compound	space group	case	method	computed bandgap energy [eV]	expt.
ordered Hf$_{0.8}$Zr$_{0.2}$S$_{1.8}$Te$_{0.2}$	P3m1	ε$_{biax}$ = -0.5% in the (0001) plane	rev-vdW-DF2	0.00	-
LaZrN$_2$	R$\bar{3}$m	-	DFT-r2SCAN	0.00	-
Cu$_2$TiTe$_3$	P2$_1$/m	-	HSE12s	0.44	-
Ba$_3$ZrTi$_2$O$_9$	P$\bar{3}$m1	-	DFT-PBEsol	2.13	-
Ni$_4$AgSe$_8$	F$\bar{4}$3m	-	DFT-r2SCAN	0.00	-
Fe$_4$Co$_4$PtNi	Amm2	-	v2-sregTM	0.00	-
VMoB$_2$	Pm	-	GAM	0.00	-
Al$_3$SiCP$_2$N	Pm	Pm site ordering, fraction of unlike pairs = 62%	revM06	2.69	-
Ge$_7$C	Pmm2	ε$_{biax}$ = +1% in the (010) plane	DFT-HSE06	0.00	-
RbKSc$_2$P$_2$O	I4mm	-	BEEF-vdW	0.00	-
ordered Mg$_{0.2}$Hg$_{0.8}$S$_{0.4}$Se$_{0.6}$	R3m	in the unit cell of MgCd$_4$S$_2$Se$_3$	DFT-HSE06	0.38	-
ordered Zn$_{1.5}$Cd$_{0.5}$GaNO$_2$	P1	uniaxial [100] strain of +1.5%	DFT-HSE06	2.13	-
C$_{10}$H$_8$BrN$_3$O$_2$	P2$_1$/m	ε$_{biax}$ = +2% in the (001) plane	GW (G0W0 from r2SCAN)	5.03	-
ordered Mg$_{0.5}$Cd$_{0.5}$CoNiIn	P$\bar{4}$m2	under 8 GPa pressure	DFT-HSE06	0.00	-
ordered Sn$_{0.75}$Ge$_{0.25}$Te	Pmmm	-	DFT-HSE06	0.00	-
Au$_8$Zn$_2$Al	C2/m	-3% (100) biaxial strain, out-of-plane dimension fixed	DFT-HSE06	0.00	-
La2Ag3Al	Fmmm	+2.25% shear strain between [001] and [010]	DFT-PBEsol	0.00	-
Ti$_5$V	Amm2	-	vdW-DF-C09	0.00	-
ordered Al$_2$Se$_2$Te$_{0.5}$S$_{0.5}$	Pmm2	-	HLE17	2.93	-
BaPd$_2$S$_4$	P2$_1$/m	ε$_{biax}$ = +1.6% in the (001) plane	DFT-HSE06	1.76	-
Hg$_9$Li	Pmmm	in the unit cell of Ag$_9$Li	DFT-PBEsol	0.00	-
In$_2$Ge$_2$O$_7$ (indium digermanate)	Fd$\bar{3}$m	ε$_{biax}$ = -0.75% in the (111) plane	PBE0	3.95	unstrained In2Ge2O7 (C2/m): band gap 4.43 eV
Sb$_3$Te$_4$	P6$_3$/m	-	PBEsol+D4+SOC	0.00	-
BaAg$_4$Se$_3$	Cmcm	-	DFT-HSE06	0.84	-